Calculated properties

* hexagonal Zr2Fe3Ga (P6_3/mmc): r2SCAN K0 134 GPa